Simulation summary

cubic TiMnFeGa (space group F-43m), (110) slab | r2SCAN+rVV10 | surface energy: 2.06 J/m²